{"formula": "V7Rh", "sg": "No. 229", "xc": "GGA-PBEsol", "mean atomic volume [Å³/atom]": 12.9}
{"formula": "Sn2Pb2GeSTe4", "sg": "No. 44", "xc": "GGA-PBEsol", "mean atomic volume [Å³/atom]": 30.0}